Simulation summary

According to HSE06, a substitutional Cr impurity at the La site in A-lanthanum sesquioxide (charge -1, spin 2, about C1 symmetry, nucleus: La with 7 O at 2.34 to 2.96 Å, 3.98 Å from the atom with the most spin) (remark: hardly checked against measurements for such a metal; the isotropic part lacks core polarization) has a principal ¹³⁹La hyperfine value (smallest in size) of 2.14 MHz, a principal ¹³⁹La hyperfine value (middle in size) of 2.35 MHz and a principal ¹³⁹La hyperfine value (largest in size) of 2.86 MHz.